compound	symmetry	case	theory	remark	result
Zn2SnSiN4	Pmn2_1	-	PBEsol	-	min. optical phonon freq. at Γ (imag. as negative) 114.3 cm-1
ThFe2Ge2	I4/mmm	Bi substituting for Ge, 1 in 10	OFR2	-	DOS near EF (about ±0.4 eV) 0.765 states/eV per atom
VMo3B4	Pm	-	HSE06	-	computed Eg 0.00 eV
Ga2Al3AsSb4	Cm	(010) surface, 8.6 Å film	sX-LDA	-	E_vac − E_CBM 4.18 eV
TaNb2Ru5	Pbam	(100)-oriented surface, film 10.8 angstroms in thickness	PBEsol	-	surface energy 3.10 J/m2
MgYRh	Pnma	-	r2SCAN	-	unit-cell edge length a 7.057 Å; b-axis lattice constant 4.093 Å; unit cell dimension c 8.537 Å; mass per unit volume 5.821 g/cm^3; average nearest-neighbor distance 2.782 Å; separation of the closest pair of atoms 2.719 Å
WMoSTe3	Cm	Sb replacing Te (site 1 of 3), 1/12 substitution	HSE06	doubtful	computed largest energy gap near the Fermi level 0.507 eV; net spin magnetic moment per cell 0.250 Bohr magnetons; maximum spin magnetic moment on a single atom 0.102 Bohr magnetons
Ti6C2N	P4_2/mnm	(001)-oriented surface, film 9.2 angstroms in thickness	HSE06	-	DOS near EF (about ±0.2 eV) 0.522 states/eV per atom
RhPt2Zn4	I4/mmm	neutral Rh antisite on the Zn site, 28-atom supercell	LDA	-	DOS near EF (about ±0.4 eV) 0.376 states/eV per atom
B3Si	Imma	-	rMS-RPBEl	-	E_form -0.04 eV per atom
CaScCu2Ge2	P-3m1	(11-20)-oriented surface, film 4.2 angstroms in thickness	PBEsol	-	surface energy 1.40 J/m2
D022 NbPd3	-	Cr replacing Pd (site 2 of 2), 1/27 substitution	r2SCAN	-	unit-cell edge length a 3.897 Å; unit cell dimension c 8.054 Å; average distance from the impurity site to the 12 nearest atoms 2.783 Å; per-atom volume change ΔV/V0 0.153 %
Zr5FePt2	Pbam	-	PET-OMat-S (machine-learned potential)	without LO-TO splitting	highest phonon wavenumber at q = 0 (without LO–TO splitting) 265 cm-1
Ni2SiO4 spinel	-	Hf replacing Ni, 1/8 substitution	HSE06	-	computed gap between the highest occupied and lowest unoccupied levels 0.000 eV; net spin magnetic moment per cell 12 Bohr magnetons; maximum spin magnetic moment on a single atom 1.729 Bohr magnetons
Hf5MnRh4	P4/mmm	(110)-oriented surface, film 9.0 angstroms in thickness	PBEsol	-	magnetic moment per atom 0.10 Bohr magnetons per atom
TlSnCl3	R-3	-	r2SCAN	-	computed largest energy gap near the Fermi level 3.716 eV; computed gap between the highest occupied and lowest unoccupied levels 3.716 eV